| Compound | System | Theory | Remark | Shortest bond from adsorbate Se to surface W [Å] |
|---|---|---|---|---|
| H2Se adsorption complex on clean W(110) | adsorbed as the whole molecule, 0.88 per square nanometre | rev-vdW-DF2 | at best metastable, as a reacted form is lower in r2SCAN+rVV10 | 2.61 |